Calculated properties

Within RPBE, an isolated Mo adatom at the A-type step (square microfacet) of Co(0001) (remark: the same calculation in r2SCAN+rVV10 missed its lab check on barriers; a lower route may have been missed; functionals disagree on its spin) is found to have a barrier for descending the step by a hop, from its upper edge of 0.747 eV.
Within r2SCAN+rVV10, a single Rh adatom at an A step (with a square microfacet) of Ru(0001) (remark: this method missed its lab check on barriers; the program warned about an electronic state; the slab's magnetism may be an artefact) is found to have a barrier for descending the step by a hop, from its upper edge of 0.885 eV and a Ehrlich-Schwoebel barrier by a hop (descent saddle less terrace saddle) of 0.453 eV.